We ran r2SCAN on intermetallic WPd₃Cu₂ (space group P4/mmm, no. 123) and found that its density of states within about 0.2 eV of the Fermi level is 0.540 states/eV per atom.